compound	space group	case	functional	remark	result
SbAsN2	-	sheet	revPBE	-	calculated band gap 1.8 eV
CuAu-ordered In0.5Ga0.5Sb	P-4m2, No. 115	-	PBEsol	-	lattice constant a 4.463 Å; lattice constant c 6.334 Å; density 5.633 g/cm³; mean distance to the nearest neighbour 2.706 Å; shortest distance from Sb to its first shell of neighbours 2.675 Å; longest distance from Sb to its first shell of neighbours 2.801 Å
Ga5AlAs6	Cm	-	PBEsol	-	lowest optical phonon at the zone centre (negative if imaginary) 53.57 cm⁻¹
orthorhombic ordered Hf0.25Zr0.75Si2	Amm2, No. 38	-	PET-OMAD-S (machine-learned potential)	-	bulk modulus 128 GPa
trigonal Ni2Pd3CoSi3	P3m1, No. 156	-	PBEsol	-	calculated band gap 0.0 eV
HfCrC2	P4/mmm	-	MACE-MPA-0 (machine-learned potential)	not the ground state	bulk modulus 216 GPa
2H-gallium antimonide	-	-	PBE	-	volume 30 Å³/atom
orthorhombic PdLu4Ge8	Pmm2, No. 25	at 2.5 gigapascals	LDA	-	density of states within about 0.4 eV of the Fermi level 0.339 states/eV per atom
YScInN3	I4mm	-	r2SCAN+rVV10	-	calculated smallest direct gap 1.061 eV
tetragonal Co3Fe13	P4/mmm, No. 123	-	r2SCAN	-	volume 12 Å³/atom
orthorhombic ordered Mg0.5Hg0.25Zn0.25O	Amm2, No. 38	-	LDA	doubtful	hole mass (harmonic mean over directions) 0.822 m_e
monoclinic AgAuPt2	P2/m, No. 10	-	PBEsol	-	density of states within about 0.2 eV of the Fermi level 0.492 states/eV per atom